According to a mean-field microkinetic model on optB88-vdW//rev-vdW-DF2 (worse than guessing on published processes), thermal Co ALD on Co(0001) using Co(Me-amd)2 followed by Si₂H₆ (doses: 10 Pa for 2 s then 100 Pa for 10 s, with 5 s purges, Me-amd: N,N'-dimethylacetamidinate) (remark: this model missed its lab check; the model has no sink for the precursor's carbon, so any that stays limits growth; saturation is unsure, as dense layers rebuild the surface; no growth of Co, with solid Si3N4 favoured; that may be false, as this functional puts deposition too far uphill) has a net Co growth per cycle (100 °C) of 0.00 atoms/nm² and a net Co growth per cycle (200 °C) of 0.00 atoms/nm².

According to a mean-field microkinetic model on optB88-vdW//rev-vdW-DF2 (worse than guessing on published processes), thermal ALD of CoSi₂ on Si-terminated CoSi₂(111) using Co(iPr-amd)2, SiHCl₃ and H₂ dosed in that order (doses: 10 Pa for 2 s then 100 Pa for 10 s then 100 Pa for 10 s, with 5 s purges, iPr-amd: N,N'-diisopropylacetamidinate) (remark: this model missed its lab check; growth from the precursor alone may be false; the precursor already loosens a ligand as it lands; the model has no sink for the precursor's carbon, so any that stays limits growth; saturation is unsure, as dense layers rebuild the surface; self-limited growth, off the film's composition, with solid Si3N4 favoured; growth that counts as self-limited may still rise with the dose) has a net Co growth per cycle (400 °C) of 3.8 atoms/nm².